1. lutecium (space group #194): r2SCAN (remark: without LO-TO splitting) highest zone-center phonon frequency 130 cm⁻¹
2. Bi2Se2Te, 2D sheet, under an in-plane biaxial strain of -2%: PBE (remark: without LO-TO splitting) highest zone-center phonon frequency 173 cm⁻¹